DFT results

| crystal | space group | case | theory | remark | result |
|---|---|---|---|---|---|
| gaseous MoCpMe | - | name: (cyclopentadienyl)(methyl)molybdenum | PBE0-D3(BJ)//ωB97X-D3(BJ) | not checked against measurements | first vertical ionization energy 6.27 eV; first adiabatic ionization energy 6.06 eV; electron affinity (vertical) 0.31 eV; adiabatic electron affinity EA_ad 0.36 eV; anion VDE 0.64 eV |
| gas-phase reaction NiCp2 → NiCp + Cp | - | - | a collision-limit estimate on CCSD(T)//PBE0-D3(BJ) | not checked against measurements | upper limit of log10 k∞ (k∞ in s⁻¹) at 200 °C -20.6; upper limit of log10 k∞ (k∞ in s⁻¹) at 300 °C -13.5; upper limit of log10 k∞ (k∞ in s⁻¹) at 400 °C -8.5 |
| ordered Hf0.5Zr0.5O2 | P-1 | erbium incorporated on the hafnium sublattice, an ordered alloy, in the growth that favours it most, with chemical potentials relative to the elements of -8.1 eV for Er and -9.21 eV for Hf | r2SCAN with HSE06 band edges + a polaron self-interaction correction | the guest's 4f shell is frozen; not checked against measurements | formation energy at the VBM for charge state 0 1.91 eV |
| interstitial W atom inside a free-standing 2H-WSe2 monolayer at −2% biaxial strain | - | - | r2SCAN+rVV10 | - | equilibrium charge state at midgap 0.00 e |
| Si segregant at the N-terminated Ir(111)/TiN(111) coincidence interface | - | most stable site, one solute atom per 1.02 nm², matched at 16:13 surface cells, rotated by 13.9°, TiN strained by 0.8% and 0.8% | r²SCAN | an idealized interface, with no sites tried inside the TiN | shortest Si-N distance from the solute 1.76 Å; shortest Si-Ir distance from the solute 2.37 Å; Bader charge of the Si solute 1.99 e; silicon solute atomic volume from Voronoi analysis 14.7 Å³ |
| the aqueous cleavage of the Si-Cl bond of Si(SiH3)3-Cl (a cluster model of silicon after a halogen's etch) by F⁻ | - | 4 further explicit waters, etchant at 1 mol/L, associative path | ωB97M-V/C-PCM//B3LYP-D4 | this method missed its lab check; no saddle was found, so a constrained structure stands in for it | first transition-state free energy referenced to the reactants at infinite separation (silicon–fluorine bond formation, 25 °C) 33.4 kJ mol⁻¹; Gibbs free energy of TS2 (Si–Cl bond cleavage) relative to the separated reactants at 25 °C -3.5 kJ mol⁻¹ |
| InGaZnO4 (amorphous) | - | O atom (bonded to 1 In, 2 Ga and 1 Zn at 1.87 to 2.27 Å), defect-free, quenched sample 6 | r2SCAN with semicore states | such values missed their lab check; a learned potential made the glass | NQCC C_Q for ¹⁷O 2.77 MHz |
| lutetium and niobium co-doped HfO2, monoclinic P21/c polymorph, 3.12% and 3.12% of cation sites respectively | - | stress-free, one quasi-random Hf30LuNbO64 cell | r2SCAN+rVV10 | not checked against measurements | average high-frequency dielectric constant ε_∞ 4.63 |
| 3C-SiC | F-43m | Ag on C's site, charge +3, no free-carrier scattering, 1e20 defects/cm³ | HSE06 (partly with r2SCAN force constants) + T-matrix and Boltzmann transport | the same calculation in r2SCAN missed its lab check on dopants that give free carriers; the defect's scattering is probably a little low; from a small supercell, whose images affect the defect strongly | mode-averaged phonon-defect scattering rate at ν = 2 THz 51 ns⁻¹; mode-averaged phonon-defect scattering rate at ν = 3 THz 6.0 ns⁻¹; mode-averaged phonon-defect scattering rate at ν = 4 THz 9.5 ns⁻¹; mode-averaged phonon-defect scattering rate at ν = 6 THz 35 ns⁻¹; mode-averaged phonon-defect scattering rate at ν = 8 THz 120 ns⁻¹; mode-averaged phonon-defect scattering rate at ν = 12 THz 150 ns⁻¹ |
| CuS2 | Pnnm | - | LAK | not checked against measurements | ballistic conductance per unit area across the (001) plane 0.579 ×10¹⁵ S/m²; ballistic conductance per unit area across the (100) plane 0.712 ×10¹⁵ S/m²; ballistic conductance per unit area across the (010) plane 0.493 ×10¹⁵ S/m²; ballistic conductance per unit area across the (110) plane 0.663 ×10¹⁵ S/m²; ballistic conductance per unit area across the (101) plane 0.610 ×10¹⁵ S/m²; ballistic conductance per unit area across the (011) plane 0.578 ×10¹⁵ S/m² |
| dissociative electron capture by gaseous SnF4(AsH3) to form the SnF4⁻ anion and neutral AsH3 | - | - | PBE0-D3(BJ)//ωB97X-D3(BJ) | not checked against measurements | thermochemical threshold at 0 K -2.01 eV |
| LaLuO3 with the perovskite structure | - | (001) film at +3% biaxial strain, space group P21/m | r2SCAN+rVV10 | not checked against measurements | effective number of nearest neighbors around Lu 5.9; maximum lutetium offset with respect to its site in the ideal structure 0.00 Å; maximum oxygen offset with respect to its site in the ideal structure 0.74 Å |
| CH4 on clean Ir(111) | - | coverage 0.98 per nm², intact | vdW-DF2 | the same calculation in r2SCAN+rVV10 missed its lab check | binding energy to the surface (negative if bound) -0.14 eV |
| surface reaction CH3N(C)CHC_ads → CH3NC_ads + CHC_ads over Co(0001) | - | - | harmonic transition-state theory on RPBE//rev-vdW-DF2 | - | log10 of the forward rate constant in s⁻¹ at 200 °C -0.1; log10 of the forward rate constant in s⁻¹ at 300 °C 2.2; log10 of the forward rate constant in s⁻¹ at 400 °C 3.9; log10 of the site-normalized backward rate constant in s⁻¹ at unit coverages, 300 °C -0.7 |
| Al(N(CH3)2)2Cl* → Al(N(CH3)2)2* + Cl* on the Al/Co-terminated CoAl(110) surface | - | - | rev-vdW-DF2 | this method missed its lab check; the barrier may be far too high, as the path may not begin at the reactant's lowest pose | E_TS − E_IS, with the adsorbed reactant as initial state 0.35 eV; apparent activation energy relative to the gas-phase reactant -2.26 eV |
| Ni in place of one Si atom 0.3 Å below the Ni/Si-terminated NiSi(111) surface | - | axes b < a < c, Ni relaxes off the site | BEEF-vdW on rescaled rev-vdW-DF2 geometries | the same calculation in rev-vdW-DF2 missed its lab check on pure metals | energy change on replacing one Si with Ni (solid Si and ferromagnetic solid Ni reservoirs) 0.74 eV; impurity segregation energy, E(this site) − E(same site type 4.9 Å deep) -0.53 eV |
| amorphous SiBCN network in which 8% of the atoms are hydrogen (simulation cell Si28B24N54C8H10) | - | one CH4 molecule, at one cell's lowest site, centred 2.42 Å from the nearest atom of the undisturbed glass, closest contact H to H 2.20 Å | r2SCAN on r2SCAN+rVV10 geometries | not checked against measurements; the glass is a bond-switching model; for the intact gas, which may also react with the glass | binding energy of the dissolved species in the host (free gas as zero, negative if bound) -0.10 eV |
| Os | P63/mmc | slip by 1/3[-12-10] on the (10-11) plane | r²SCAN | - | slip vector magnitude 2.738 Å |
| quartz (SiO2) | P3221 | aluminum incorporated on the silicon sublattice paired with fluorine in an interstitial position, charge +1, spin 1/2, about C1 symmetry, nucleus: Si with 4 O at 1.59 to 1.66 Å, 1.66 Å from the atom with the most spin | r2SCAN on HSE06 geometries | a lower, rearranged state exists; HSE06, which gave the structure, may spread the hole too far | atomic spin population (Voronoi partitioning) -0.011 electrons |
| amorphous TiO2 with 4.1 OH/nm² | - | reaction Ru(dmbd)(CO)3 → Ru(dmbd)(CO)2* + CO (Ru(dmbd)(CO)3 = tricarbonyl(2,3-dimethylbutadiene)ruthenium), 1.46 nm² cell | r2SCAN+rVV10 | this method missed its lab check on barriers; one patch of a glass that a learned potential made | activation barrier from the adsorbed state 1.78 eV; TS energy relative to separated reactants 0.77 eV |
| non-crystalline In–Ga–Zn oxide with [In]:[Ga]:[Zn] = 5:1:3 | - | O atom (bonded to 3 In; 2.86 Å from the defect) at an O vacancy holding two H (charge +2; as one H on metal and a hydroxyl; the missing O was bonded to 3 In and 1 Zn; nearest metals In at 2.1 Å, In at 2.1 Å, In at 2.6 Å, Zn at 2.7 Å and In at 3.6 Å) | LAK on r2SCAN geometries | such values missed their lab check; a learned potential made the glass; includes a lasting rearrangement of the glass | NQCC C_Q for ¹⁷O 5.30 MHz |
| decomposition of surface-bound CH3C(O)NC to surface-bound CH2C(O)NC and hydrogen adatom on Ni(111) | - | - | rev-vdW-DF2 | not checked against measurements | Δ_rE for separately adsorbed species 0.71 eV |
| polar o-ZrO2 with 6.25% of the cations replaced by Zn and 3.12% of the O sites left vacant as compensation | - | stress-free, one quasi-random Zr30Zn2O62 cell | HSE06 | not checked against measurements | average high-frequency dielectric constant ε_∞ 4.58 |
| hydroxylated monoclinic ZrO2(-111) with 4.5 bridging OH nm⁻² | - | reaction O-H* + MoCl5 → O-MoCl4* + HCl at a full inhibitor layer of (dimethylamino)trimethylsilane (bound by SiMe3(NMe2) + H* → SiC3H9* + C2H7N; 3.0 per nm²), 1.33 nm² cell | optB88-vdW//r2SCAN+rVV10 | not checked against measurements; from a constrained structure, not a true saddle | TS energy relative to separated reactants 1.97 eV; activation barrier from the adsorbed state 2.52 eV; ΔE‡ shift of the TS level by the inhibitor (inhibited − uninhibited, best site on each) 3.84 eV |